| crystal | space group | case | functional | remark | result |
|---|---|---|---|---|---|
| the product complex of the gas-phase protolysis Ti(CH3CH(CH3)O)4 + CH3OH → Ti(CH3CH(CH3)O)3(CH3O) + CH3CH(CH3)OH | - | singlet | ωB97X-D3(BJ) | - | length of the Ti–O bond that is cleaved in the reaction 2.36 Å; Ti-O MBO (bond broken on reaction) 0.29; length of the H–O bond that is cleaved in the reaction 2.06 Å; H-O MBO (bond broken on reaction) 0.00; Ti–O separation for the bond created by the reaction 1.85 Å; Ti–O Mayer BO (bond made in the reaction) 0.88 |
| Mn_W+O_Se complex, two substituents on neighbouring sites, in isolated free-standing monolayer 2H-WSe$_{2}$ | - | - | r2SCAN+rVV10+SOC | such values missed their lab check | (−/2−) CTL above the VBM 1.91 eV; (−/2−) CTL below the CBM -0.50 eV; (-1/-2) charge transition level relative to the vacuum level -3.18 eV |
| clean Ir(111) surface | - | band of the bend of CH bonded to two C and Ru (the 5th highest in wavenumber of 6 such; 2 modes per cell) at the reacting site after the step RuCp2 → Ru(C5H5)* + C5H5*, 1.0 nm² cell | r2SCAN+rVV10 | such values missed their lab check in r2SCAN+rVV10; the product may have lower forms | mean harmonic wavenumber weighted by IR intensity 891 cm⁻¹ |
| adsorbed SiH$_{3}$Cl → adsorbed SiH$_{3}$ + adsorbed Cl on Ni/Si-terminated NiSi(111) bearing 1.9 Me-amd ligands per nm² | - | 1.54 nm² cell, Me-amd: N,N'-dimethylacetamidinate | rev-vdW-DF2 | the saddle has no imaginary mode on a rigid slab; the layer rearranges into a higher form than its reference, and a lower one may exist; the search may have missed a lower arrangement of the layer; a lower path, on which other bonds change too, may exist; the barrier may be too low, as DFT didn't follow the whole path; getting through the layer probably has a higher barrier | Si-Cl bond length in the transition state (breaking bond) 3.86 Å; Bader charge on the adsorbate in the transition state (net) -0.82 e; change in forward activation energy on including zero-point energy -0.03 eV |
| alpha-quartz GeO2 | P3121 | N on O's site next to interstitial H, in its lowest form at each charge | DFT-HSE06 | not checked against measurements | formation energy relative to the unstrained crystal at -1.5% hydrostatic volume strain, defect charge 0 16 meV; formation energy relative to the unstrained crystal at +1.5% hydrostatic volume strain, defect charge 0 -16 meV; change in defect formation energy at -2% biaxial strain in the (001) plane for charge state 0 32 meV; change in defect formation energy at +2% biaxial strain in the (001) plane for charge state 0 -36 meV; ΔE$_{form}$ (-1% strain, uniaxial stress ∥ [100], q = 0, most stable orientation) -3 meV; ΔE$_{form}$ (+1% strain, uniaxial stress ∥ [100], q = 0, most stable orientation) -23 meV |
| gaseous MoOF2 | - | name: difluorooxomolybdenum | binary-encounter-Bethe (BEB) theory on G0W0 levels//ωB97X-D3(BJ) | not checked against measurements | 70 eV total electron ionisation (EI) cross-section 7.98 Å²; 100 eV total electron ionisation (EI) cross-section 8.35 Å²; 200 eV total electron ionisation (EI) cross-section 7.42 Å²; 500 eV total electron ionisation (EI) cross-section 4.78 Å²; 1000 eV total electron ionisation (EI) cross-section 3.01 Å² |
| HfZrO$_{4}$ | Pc, no. 7 | ($\mathrm{Y_{Zr}}$–$\mathrm{V_{O}}$) defect complex, an ordered alloy, in its lowest form at each charge | DFT-HSE06 | not checked against measurements | (+/0) CTL above the VBM 3.88 eV; pressure coefficient of ε(+1/0) − E$_{V}$ -6 meV/GPa; pressure coefficient of E$_{C}$ − ε(+1/0) 17 meV/GPa |
| a-In-Ga-O (cation ratio In:Ga = 1:5) | - | O atom (bonded to 1 In and 2 Ga; 2.61 Å from the defect) at an O vacancy holding one H (charge +1; as H on metal; the missing O was bonded to 1 In and 2 Ga; nearest metals Ga at 1.7 Å, Ga at 1.8 Å, In at 2.6 Å, Ga at 3.3 Å and In at 3.7 Å) | LAK on r2SCAN geometries | such values missed their lab check; a learned potential made the glass | ¹⁷O C_Q 5.75 MHz |
| amorphous Al2O3 on SnO(001) | - | regular Sn-Al bond with added H (charge +1; 0.3 Å into the SnO from the interface; nearest its centre are Al at 1.3 Å, O at 1.7 Å and H at 1.8 Å) in a stack | PBEsol on HSE06+D3(BJ) geometries | atoms' shifts narrowly missed their lab check; one small model of the interface; the passivant doesn't stay bonded at the defect; the named bond stays whole, and another breaks | initial-state shift in the 1s binding energy of one oxygen atom caused by the defect centered 3.7 Å away 0.09 eV; initial-state shift in the 1s binding energy of one oxygen atom caused by the defect centered 3.8 Å away 0.28 eV; initial-state shift in the 2p binding energy of one aluminum atom caused by the defect centered 3.9 Å away 0.36 eV; initial-state shift in the 2p binding energy of one aluminum atom caused by the defect centered 4.1 Å away 0.62 eV; initial-state shift in the 1s binding energy of one oxygen atom caused by the defect centered 4.2 Å away 0.19 eV; initial-state shift in the 3d binding energy of one tin atom caused by the defect centered 4.3 Å away 0.09 eV |
| monoclinic HfO$_{2}$ | - | ($\mathrm{S_{O}}$–$\mathrm{Zr_{Hf}}$) defect complex, charge -1, spin 1/2, on the O site with 3 Hf at a mean 2.08 Å, about C1 symmetry, nucleus: Hf with 7 O at 2.05 to 2.25 Å, 3.3 Å from the atom with the most spin | DFT-HSE06 | hardly checked against measurements for such a metal; the isotropic part lacks core polarization | ¹⁷⁷Hf HFC principal value A$_{ii}$ (lowest in magnitude) 5.14 MHz; intermediate-magnitude principal value of the ¹⁷⁷Hf hyperfine tensor 5.79 MHz; ¹⁷⁷Hf HFC principal value A$_{ii}$ (greatest in magnitude) 6.41 MHz |
| In$_{2}$O$_{3}$ (amorphous) | - | In atom (bonded to 5 O at 2.09 to 2.21 Å), defect-free, quenched sample 7 | r2SCAN with semicore states | such values missed their lab check, which had only other elements; a learned potential made the glass | ¹¹⁵In NMR quadrupolar coupling parameter C_Q 214 MHz |
| Pd$_{2}$Si | P$\bar{6}$2m, no. 189 | Sb impurity, rich limits set by the pure elements or spontaneous vacancies, ignoring other compounds | RPBE on r2SCAN geometries | the same calculation in r2SCAN missed its lab check; this route is in doubt | equilibrium activation energy Q for diffusion via Pd vacancies in the Pd-rich limit, measured from its lowest-energy site 5.17 eV; Si-rich equilibrium activation enthalpy of diffusion via V_Pd, with its most stable site as the zero of energy 1.23 eV |